Calculated properties

r2SCAN+U+rVV10 predicts that ZrVCl6 [P-31c] has a formation enthalpy of -1.92 eV per atom.

r2SCAN predicts that Ba2CuAu6Bi [C2/m] has a width of the hyperbolic region of 0.00 eV and an average interband dielectric loss factor ε″ over the 800–2500 nm band of 32.

HSE06 gives C15H11FO [Cc, monoclinic] a calculated band gap of 3.28 eV.

r2SCAN gives Sr2LaCu3O7 [Pmmm, orthorhombic] a worst-axis ρ_0λ of 328 ×10⁻¹⁶ Ω m².

HSE06 predicts that Rb3NaU2Se6 [C2/m, monoclinic] has a calculated smallest direct gap of 2.16 eV.

r2SCAN gives the Mössbauer signal from 119Sn nuclei in Ca2RhCuSn4 [Amm2, orthorhombic] a ⟨δ⟩ relative to CaSnO3 or SnO2 of 2.05 mm/s.

r2SCAN+rVV10 predicts that Cs2K3AuP2 [P63/mmc, hexagonal] has a Cs 5p electron count per atom (filled states) of 5.9, a barycentre of the filled part of the Cs 5p band referenced to the valence band edge E_v of -10.06 eV, a K 3p electron count per atom (filled states) of 6.0, a barycentre of the filled part of the K 3p band referenced to the valence band edge E_v of -15.25 eV, an Au 5d electron count per atom (filled states) of 9.7 and a barycentre of the filled part of the Au 5d band referenced to the valence band edge E_v of -4.21 eV.

r2SCAN+rVV10 shifted to the HSE06 gap predicts that Cs2SrH4 [I4/mmm, tetragonal] has an ordinary refractive index at 589 nm of 1.75 and a n (E ∥ c, λ = 589 nm) of 1.76.